With LDA, we obtain for ZrRuFeSn [F-43m] (+1.6% uniaxial strain along [110]) a density of states within about 0.2 eV of the Fermi level of 0.173 states/eV per atom, a mean Fermi velocity of 2.147 10⁵ m/s, an energy relative to the unstrained cell of 3.161 meV/atom and a uniaxial stress, positive in tension of 4.169 GPa. With HSE06, we obtain for Ag2 Ca4 Co1 Cu1 N2 [No. 139] a density of states within about 0.2 eV of the Fermi level of 0.358 states/eV per atom, a spin polarisation near the Fermi level of -21.39 % and a largest spin moment on one atom of 1.858 μB. Calculations on Ga2 Lu1 N3 [No. 44] with r2SCAN yield a lowest optical phonon at the zone centre (negative if imaginary) of 114.1 cm⁻¹. With LDA, we obtain for Ge2 Hf1 O8 Pb1 [No. 35] (remark: doubtful: it includes the strain energy of another functional's geometry) a formation energy of -2.25 eV per atom. Calculations on MoZr2N [Immm] with r2SCAN yield a lowest optical phonon at the zone centre (negative if imaginary) of 138.3 cm⁻¹. Calculations on As1 Ga6 P5 [No. 115] with PET-OMAD-S (machine-learned potential) yield a volume of 20.5 Å³ per atom. With PBEsol, we obtain for double perovskite Ba2LuSbO6 a static dielectric constant of 24.3. With PET-MAD-S 1.6 (machine-learned potential), we obtain for Au1 Ca1 Sn1 Zn2 [No. 107] a volume of 21.4 Å³ per atom. With r2SCAN, we obtain for Mn1 Sn1 Sr1 [No. 129] (in the BaMnSn lattice) a largest spin moment on one atom of 4.426 μB. With r2SCAN, we obtain for F6 In1 Na1 Sn1 [No. 149] a lattice constant a of 5.800 Å, a density of 3.789 g/cm³ and a mean distance to the nearest neighbour of 2.102 Å. With PBEsol, we obtain for Hg3 Mg2 Se7 Zn2 [No. 1] a volume of 26.0 Å³ per atom. Calculations on Ti2VSi2Ge [Cmmm] with PBEsol (remark: without LO-TO splitting) yield a highest zone-center phonon frequency of 391 cm⁻¹.